Calculated properties

1. Sr4Al3In in Pm: GGA-PBEsol highest Γ-point phonon frequency of the simulation cell 367.1 1/cm
2. RbGa2F7 in Cmmm: SevenNet-l3i5 (machine-learned potential) highest Γ-point phonon frequency of the simulation cell 517.1 1/cm
3. RbKH2I4 in I422: MACE-MPA-0 (machine-learned potential) highest Γ-point phonon frequency of the simulation cell 819.3 1/cm, formation energy referenced to the I4/mcm phases of KHI2 and RbHI2 2.457 meV per atom
4. scandium orthoniobate (ScNbO4) in Cmmm: GGA-PBEsol highest Γ-point phonon frequency of the simulation cell 794.9 1/cm
5. rhombohedral calcium monouranate: GGA-PBEsol highest Γ-point phonon frequency of the simulation cell 691.0 1/cm
6. LaCdInGaAl4 in P4mm: PET-OMAD-S (machine-learned potential) highest Γ-point phonon frequency of the simulation cell 272.7 1/cm
7. Zr4Cr2Ti5Mn in Amm2: PET-OMat-S (machine-learned potential) highest Γ-point phonon frequency of the simulation cell 293.0 1/cm, formation energy referenced to the P63/mmc phases of Zr2CrMn3 and Zr2CrTi3 -6.300 meV per atom
8. Cs4Mg2Pb2As3P in Fmm2: PET-MAD-S 1.6 (machine-learned potential) highest Γ-point phonon frequency of the simulation cell 230.8 1/cm, formation energy referenced to the P-4m2 phases of Cs2MgPbP2 and Cs2MgPbAs2 -0.782 meV per atom
9. LuAlH4F2 in I4/mmm: SevenNet-0 (machine-learned potential) highest Γ-point phonon frequency of the simulation cell 2125 1/cm
10. Zr3TiN4H4 in I4mm: PET-MAD-S 1.6 (machine-learned potential) highest Γ-point phonon frequency of the simulation cell 1117 1/cm
11. BaSr2Lu2O5Te in I4mm: MACE-MPA-0 (machine-learned potential) highest Γ-point phonon frequency of the simulation cell 691.8 1/cm, formation energy referenced to the P4/mmm phases of Sr3Lu2O5Te and Ba3Lu2O5Te -3.141 meV per atom
12. InAlP2 in Cm: GGA-PBEsol highest Γ-point phonon frequency of the simulation cell 422.1 1/cm